DFT results

LAK on r2SCAN geometries predicts that an H atom (neighbours Zn at 1.72 Å (which has 4 O), Ga at 1.77 Å (4 O); nearest O at 2.58 and 2.64 Å) at an O vacancy holding two H (charge +2; as one H on metal and a hydroxyl; the missing O was bonded to 2 Ga and 1 Zn; nearest metals Ga at 2.0 Å, Zn at 2.1 Å, Ga at 2.5 Å, Ga at 3.1 Å and In at 3.4 Å) in non-crystalline InGaZnO4 (remark: such values missed their lab check, which had only other elements; a learned potential made the glass) has an electric quadrupole coupling constant C_Q of the ²H nucleus of 0.075 MHz and an EFG asymmetry parameter η of 0.03.
r²SCAN gives an H atom (of a hydroxyl; nearest O at 0.985 and 1.67 Å; its O has Ga at 1.94 Å (which has 5 O), In at 2.20 Å (6 O)) at interstitial H (charge -1; as a hydroxyl; nearest metals Ga at 2.5 Å, Ga at 2.6 Å, In at 2.7 Å, In at 2.7 Å and In at 2.8 Å) in amorphous In-Ga-Zn oxide (In:Ga:Zn = 2:1:1) (remark: such values missed their lab check, which had only other elements; a learned potential made the glass; metals trap two of the electrons, and in HSE06 such forms are almost never as stable as charge +1; includes a lasting rearrangement of the glass) an electric quadrupole coupling constant C_Q of the ²H nucleus of 0.220 MHz and an EFG asymmetry parameter η of 0.04.